compound	system	method	remark	Ta 4f7/2 binding energy shift relative to the substrate peak [eV]
bare, distorted (100) surface of cubic TaN	surface Ta atom (bonded to 5 N, and to O of the adsorbate; 0.6 Å below the adsorbate-free surface's top heavy atom) beside reacted acetic acid (split into C2H3O (on Ta) and OH (on Ta)), coverage 0.65 per nm²	PBEsol ΔSCF on r2SCAN+rVV10 geometries	its lab check passed, but had no case like this; the thin slab distorts; the surface is metastable, as it has a lower form; the slab is probably too thin, so it may be 0.4 eV off; other products may be lower	-0.19